DFT results

Sr3Cu2Zn2As4 (space group P-3m1), (10-10) surface, ending in half a plane of Sr over CuZnAs2 | r2SCAN | outward relaxation of surface Sr atoms relative to the slab center -0.20 Å
Ba2CoF6 (space group I4/mmm), (102) surface, ending in half a plane of F over Ba | r2SCAN+U | outward relaxation of surface F atoms relative to the slab center -0.39 Å
monoclinic YSc2 (space group C2/m), (20-1)-oriented surface, top layer Y, then 2 Sc | r2SCAN | outward relaxation of surface Y atoms relative to the slab center 0.05 Å
orthorhombic BaAl4O7 (space group Pmn2_1), (010)-oriented surface, top layer 2 O, then BaAl2 | r2SCAN | outward relaxation of surface O atoms relative to the slab center -0.07 Å
tetragonal LaPd2As2 (space group I4/mmm), (103)-oriented surface, top layer Pd, then As | r2SCAN | outward relaxation of surface Pd atoms relative to the slab center -0.48 Å
NaCl-type SrO, (210)-oriented surface, top layer SrO, then SrO | r2SCAN | outward relaxation of surface Sr atoms relative to the slab center -0.07 Å | outward relaxation of surface O atoms relative to the slab center -0.16 Å
tetragonal Mo5Ge3 (space group I4/mcm), (101)-oriented surface, top layer Mo, then Ge | r2SCAN | outward relaxation of surface Mo atoms relative to the slab center -0.39 Å
BaCu2Si (space group R-3m), (0001) surface, ending in half a plane of Ba over Cu | r2SCAN | outward relaxation of surface Ba atoms relative to the slab center -0.25 Å
TiP-type HfP, (0001)-oriented surface, top layer a half layer of P, then Hf | r2SCAN | outward relaxation of surface P atoms relative to the slab center -0.06 Å
AgGaSe2 (space group Pmn21), (110) surface, ending in Ag over Se | r2SCAN+rVV10 | outward relaxation of surface Ag atoms relative to the slab center -1.26 Å
tetragonal SrCu2O4 (space group I4_1/a), (101)-oriented surface, top layer a half layer of Cu, then Sr | r2SCAN | outward relaxation of surface Cu atoms relative to the slab center -0.48 Å
DyMo6S8 Chevrel phase, (01-12)-oriented surface, top layer S, then a half layer of S and Mo | r2SCAN | outward relaxation of surface S atoms relative to the slab center 0.12 Å